First-principles data

We ran r2SCAN on H<sub>i</sub> in low quartz (silica) (charge -1, atom: O with 2 Si at 1.58 to 1.75 Å, 3.3 Å from the defect) and found that its net Bader charge on O in the ground state is -1.60 e and its O Bader charge variation ΔQ with respect to the perfect lattice is 0.02 e.